Computed values

Formula	System	Functional	Remark	Share of the named motion in the band [%]
amorphous Al2O3 with a surface F coverage of 7.2 nm⁻²	band of the antisymmetric Al-F stretch of F bonded to two Al (mixed with the motion of the slab's own bonds; one mode per cell), A_cell = 1.1 nm²	r2SCAN+rVV10	one small patch, and a learned potential made the glass; less sure, as it couples to atoms that were held	66
NH2/NH-terminated β-Si3N4(0001) (6.0 NH2 nm⁻², 6.0 NH nm⁻²)	band of the rock of CH3 bonded to Si (the highest in wavenumber of 3 such; 2 modes per cell) at the reacting site after the step N-H* + SiMe3Cl → N-SiMe2Cl* + CH4, A_cell = 1.5 nm²	r2SCAN+rVV10	the product may have lower forms	66